Mg4Ag11Be (Cmcm) | r2SCAN | formation energy per atom -0.07 eV per atom
NbSbO5 (Cc, no. 9) | HSE06 | formation energy per atom -2.01 eV per atom
Hf2Zr2O (P4/mmm) | r2SCAN | formation energy per atom -1.17 eV per atom
CeTaC2 (Pnma, no. 62) | r2SCAN | formation energy per atom -0.55 eV per atom
Al2Ge2O7 (Fdd2, no. 43) | r2SCAN | formation energy per atom -2.44 eV per atom
CuGa2AsS2 (I-4m2, no. 119) | r2SCAN | formation energy per atom -0.59 eV per atom
BiTcO5 (P-1, no. 2) | r²SCAN+rVV10 | formation energy per atom -1.45 eV per atom
Be2Si (Fm-3m) | r2SCAN | formation energy per atom 0.25 eV per atom
RuIr8 (I4/mmm, no. 139) | r2SCAN | formation energy per atom -0.03 eV per atom
Ca4Cd3ZnHf8O24 (Pm) | r2SCAN | formation energy per atom -3.22 eV per atom
Ti7WC8 (P63/mmc, no. 194) | r2SCAN | formation energy per atom -0.89 eV per atom
Zr2N2Po (P42/nmc, no. 137) | r²SCANh | formation energy per atom -1.57 eV per atom
BaBiO3 (R-3, no. 148) | r2SCAN | formation energy per atom -1.87 eV per atom
Cs3SiB11H2 (Cmcm, no. 63) | r²SCAN+rVV10 | formation energy per atom -0.17 eV per atom
Zr8C3Se6 (P21/m) | r2SCAN | formation energy per atom -1.32 eV per atom
Cs2Ba2SrO4 (R3m, no. 160) | r²SCAN+rVV10 | formation energy per atom -2.31 eV per atom